optB88-vdW//r²SCAN+rVV10 predicts that a full inhibitor layer of thiophene (bound by thiophene → C4H4S*) on bare W(110) (1.48 nm² cell, 2.7 molecules per nm²) (remark: r2SCAN+rVV10 missed its lab check on layers' densities and losses) has an average reaction energy per molecule of -3.60 eV and a ΔE_rxn for re-adsorbing the most weakly bound molecule of -2.87 eV. rev-vdW-DF2//r²SCAN+rVV10 predicts that a full inhibitor layer of pinacolborane (bound by HBpin → BC6H12O2* + ½ H2) on clean Ru(0001) surface (1.57 nm² cell, 2.5 molecules per nm²) (remark: r2SCAN+rVV10 missed its lab check on layers' densities and losses) has an average reaction energy per molecule of -1.11 eV and a ΔE_rxn for re-adsorbing the most weakly bound molecule of -0.87 eV. r²SCAN+rVV10 predicts that a full inhibitor layer of 1-hexyne (bound by BuCCH → C6H9* + ½ H2) on clean Cu(111) surface (1.48 nm² cell, 6.1 molecules per nm²) (remark: this method missed its lab check on layers' densities and losses) has an average reaction energy per molecule of -1.18 eV and a ΔE_rxn for re-adsorbing the most weakly bound molecule of -1.47 eV. optB88-vdW//r²SCAN+rVV10 gives a full inhibitor layer of octylphosphonic acid (bound by OctPO3H2 + NH2* → PC8H18O3* + NH3) on amorphous Si3N4 with 4.3 NH2 and 4.3 NH per nm² (1.16 nm² cell, 4.3 molecules per nm²) (remark: r2SCAN+rVV10 missed its lab check on layers' densities and losses; one patch of a glass that a learned potential made; the slab has a lower form) an average reaction energy per molecule of -1.97 eV and a ΔE_rxn for re-adsorbing the most weakly bound molecule of -1.95 eV. optB88-vdW//r²SCAN+rVV10 gives a full inhibitor layer of butylphosphonic acid (bound by BuPO3H2 → BuPO3H2*) on TiN(111) ending in a complete oxygen layer at the would-be nitrogen sites, with every third O atom bonded to H (1.62 nm² cell, 4.9 molecules per nm²) (remark: r2SCAN+rVV10 missed its lab check on layers' densities and losses) an average reaction energy per molecule of -1.94 eV and a ΔE_rxn for re-adsorbing the most weakly bound molecule of -1.79 eV. r²SCAN+rVV10 gives a full inhibitor layer of benzotriazole (bound by benzotriazole → C6H5N3*) on clean Mo(110) surface (1.54 nm² cell, 2.0 molecules per nm²) (remark: this method missed its lab check on layers' densities and losses; sensitive to the site) an average reaction energy per molecule of -6.03 eV and a ΔE_rxn for re-adsorbing the most weakly bound molecule of -5.88 eV. HSE06-D3(BJ)//r²SCAN+rVV10 predicts that a full inhibitor layer of (dimethylamino)trimethylsilane (bound by SiMe3(NMe2) + H* → SiC3H9* + C2H7N) on amorphous Al2O3 with 7.2 OH per nm² (1.11 nm² cell, 2.7 molecules per nm²) (remark: r2SCAN+rVV10 missed its lab check on layers' densities and losses; one patch of a glass that a learned potential made; the slab has a lower form) has an average reaction energy per molecule of -1.16 eV and a ΔE_rxn for re-adsorbing the most weakly bound molecule of -1.17 eV. optB88-vdW//r²SCAN+rVV10 predicts that a full inhibitor layer of methoxytrimethylsilane (bound by SiMe3(OMe) + H* → SiC3H9* + CH4O) on non-crystalline SiO2 with 4.1 surface OH groups per square nanometer (1.45 nm² cell, 2.8 molecules per nm²) (remark: r2SCAN+rVV10 missed its lab check on layers' densities and losses; one patch of a glass that a learned potential made; the slab has a lower form; this layer may not form) has an average reaction energy per molecule of -0.45 eV and a ΔE_rxn for re-adsorbing the most weakly bound molecule of -0.20 eV. HSE06-D3(BJ)//r²SCAN+rVV10 predicts that a full inhibitor layer of bis(dimethylamino)dimethylsilane (bound by SiMe2(NMe2)2 + H* → SiC4H12N* + C2H7N) on non-crystalline HfO2 with 6.7 surface OH groups per square nanometer (1.19 nm² cell, 1.7 molecules per nm²) (remark: r2SCAN+rVV10 missed its lab check on layers' densities and losses; one patch of a glass that a learned potential made; sensitive to the site; the full layer is bonded otherwise than a lone molecule) has an average reaction energy per molecule of -1.44 eV and a ΔE_rxn for re-adsorbing the most weakly bound molecule of -1.41 eV. HSE06-D3(BJ)//r²SCAN+rVV10 gives a full inhibitor layer of aniline (bound by aniline → C6H6N* + H*, opening a bond of the surface) on (NH2 + H)/Si(100)-(2×1) (1 NH2 and 1 H per dimer, all NH2 on the same side of the row) (1.18 nm² cell, 2.5 molecules per nm²) (remark: r2SCAN+rVV10 missed its lab check on layers' densities and losses; this layer may not form) an average reaction energy per molecule of -0.77 eV and a ΔE_rxn for re-adsorbing the most weakly bound molecule of -0.82 eV.